Simulation summary

Co4ZnGa3 (R-3m, no. 166) was studied in SG4, where its density of electronic states g(E) within roughly 0.2 eV on either side of the Fermi level equals 0.339 states/eV per atom.
Within DFT-r2SCAN, YScInAl(110) (F-43m, no. 216) (10.0 Å film) is found to have a density of electronic states g(E) within roughly 0.2 eV on either side of the Fermi level of 0.595 states/eV per atom.
Within BEEF-vdW, Ag8Cu(0001) (P-31m, no. 162) (13.9 Å film) is found to have a density of electronic states g(E) within roughly 0.2 eV on either side of the Fermi level of 0.317 states/eV per atom.
Within DFT (LDA), PtAu3(100) (I4/mmm, no. 139) (8.2 Å film) is found to have a density of electronic states g(E) within roughly 0.2 eV on either side of the Fermi level of 0.335 states/eV per atom.